Calculated properties

We ran PET-MAD-S 1.6 (machine-learned potential) on BeSiN2 (P-6m2) and found that its ΔHf is -0.26 eV/atom.

When tetragonal GeSc2S4 (I-4m2, #119) is calculated with DFT (LDA), the ΔHf is -1.56 eV/atom.

We ran DFT-PBE on orthorhombic Ge3Hf3N8 (Imm2, #44) (remark: doubtful) and found that its ΔHf is -0.66 eV/atom.

When trigonal TiNb2Mo3N6 (P3m1, #156) is calculated with PET-OMAD-S (machine-learned potential), the ΔHf is -0.98 eV/atom.

When monoclinic Li6S2HI (C2, #5) is calculated with DFT-PBEsol, the ΔHf is -1.03 eV/atom.

We ran DFT-PBEsol on monoclinic YSc5GaN7 (Cm, #8) and found that its ΔHf is -1.73 eV/atom.

When orthorhombic Ba2LaCu2BiO7 (Pmm2, #25) is calculated with DFT-PBEsol, the ΔHf is -2.01 eV/atom.

When rhombohedral ordered In0.6Ga0.4P0.4As0.6 (R3m, #160) is calculated with SevenNet-0 (machine-learned potential), the ΔHf is -0.26 eV/atom.